Formula  Symmetry  System  experiment  Functional  Remark  Result
ordered Ge0.5Si0.5S2  I-4  -  -  r²SCAN+rVV10 with independent particles and HSE06's gap  -  Abbe number 18.0; variation of the optical absorption onset with polarisation 0.04 eV; ion-clamped dielectric constant within the independent-particle approximation (IPA) 5.45; photovoltaic efficiency limit for an absorber thickness of 500 nm 0.1 %; linear absorption coefficient at a wavelength of 589 nm 0.00 per μm
GaMnSm3S7  P63  -  -  DFT-r2SCAN  -  volume per atom 21.6 Å^3/atom
RuNi3Si4  Pm  -  -  phonons alone in r²SCAN, at 300 K  -  mean free path of conduction electrons at 300 K with the r2SCAN meta-GGA 9.1 nm
Ba4Nb14O23  Cmmm  -  -  DFT-r2SCAN  -  ΔE_f -2.75 eV/atom
Mg3MnTe4  P-4m2  (100) surface  -  DFT-r2SCAN  -  surface energy σ 0.39 J m-2
Zr2TiC3  Immm  -  -  DFT-r2SCAN  -  density 6.07 g/cc; energy relative to competing phases 70 meV/atom; cohesive energy 7.41 eV/atom; density of states at the Fermi energy 0.13 per eV per atom
ScAgS2  P-3m1  -  -  DFT-HSE06  with a line 74% as strong at 212 cm⁻¹  HSE06 Raman shift of the most intense line 298 cm⁻¹
Al2Cu3Pd4  P-3m1  (12-33) slab  -  DFT-r2SCAN  -  workfunction 4.57 eV
GaZnCsF6  Imma  (110) slab  -  DFT-r2SCAN  -  surface energy σ 0.55 J m-2
scandium monosilicide  Pnma  (210) slab  -  DFT-r2SCAN  -  workfunction 4.14 eV
ordered Mg0.75Cd0.25O  Pmn21  -  -  r²SCAN+rVV10  -  κ_L along the highest-κ direction at 300 K (r2SCAN, BTE) 24.51 W/(m K)
Ba3GaN3  P63/m  -  -  r²SCAN, for its lowest face  -  E_surf 0.43 J m-2; E_vac − E_VBM for this surface 2.84 eV
SnSb2Te4  R-3m  -  formation enthalpy = -143.6 kJ/mol (298 K, EMF measurements)  HSE06+D3  -  ΔE_f -0.18 eV/atom
Ga2SiTe  I-42d  -  -  DFT-HSE06  -  volume per atom 26.0 Å^3/atom
VGaMgO4  P4122  -  -  Boltzmann equation in the hybrid HSE06  without scattering by spins  ratio of largest to smallest principal lattice thermal conductivity at 300 K from the phonon Boltzmann equation at the HSE06 level 1.04; lattice thermal conductivity along the least conductive direction at 300 K (BTE, HSE06) 28.41 W/(m K); average κ_L at 300 K (HSE06, BTE) 29.26 W/(m K); directionally averaged HSE06 κ_L at 300 K with 50 nm grains 9.2 W/(m K)
NbTaMgBa3O9  P3m1  -  -  DFT-r2SCAN  -  density 6.89 g/cc; energy relative to competing phases 0 meV/atom; cohesive energy 6.45 eV/atom